First-principles data

With PBE0-D3(BJ)//ωB97X-D3(BJ), we obtain for the gas-phase dissociation PCl2(NEtMe) → PCl(NEtMe) + Cl (remark: not checked against measurements) a bond dissociation energy at 0 K of 3.48 eV.

Calculations on O-vacancy defect near the interface of an amorphous Al₂O₃ film on amorphous In₃GaZn₂O₈ (0.4 Å into the amorphous Al2O3 from interface 2, total charge +2, reaction: H in the O vacancy + H on a nearby anion → the vacancy + H2) with HSE06 + transition-state theory with a kT/h prefactor (remark: one path at one site in one model; not checked against measurements) yield a log10 of the zero-point-corrected forward rate per second (at 125 °C) of 4.4, a log10 of the zero-point-corrected forward rate per second (at 400 °C) of 8.1, a log10 of the zero-point-corrected reverse rate per second (at 125 °C) of 9.4 and a log10 of the zero-point-corrected reverse rate per second (at 400 °C) of 11.1.

Calculations on the first transition state in the aqueous cleavage of the Si-F bond of SiF3-F by H3PO4 (3 further explicit waters, etchant at 1 mol/L, associative path; at this point: Si-O forms and H transfer) with ωB97M-V/SMD//B3LYP-D4 yield a Si-F Wiberg bond order (bond to the leaving group) of 0.66, an intrinsic atomic orbital charge on the central Si of 2.13 e, an intrinsic atomic orbital charge on the leaving F of -0.57 e and a Si-O Wiberg bond order (forming bond) of 0.24.

Calculations on the etch step (*Si)(*SiH)2SiH + HF(g) + H2O(g) → (*Si)(*SiH)2SiF + H2(g) + H2O(g) (HF replacing H, with H2O as the proton's relay) on Si(110), with one H on each top Si atom (1.25 nm² cell) with r2SCAN+rVV10 yield a Si-F distance at the transition state (a bond that the reaction forms) of 1.79 Å, a O-H distance at the transition state (a bond that the reaction forms) of 1.00 Å, a H-H distance at the transition state (a bond that the reaction forms) of 1.09 Å, a F-H distance at the transition state (a bond that the reaction breaks) of 1.62 Å, a O-H distance at the transition state (a bond that the reaction breaks) of 1.16 Å and a Si-H distance at the transition state (a bond that the reaction breaks) of 1.63 Å.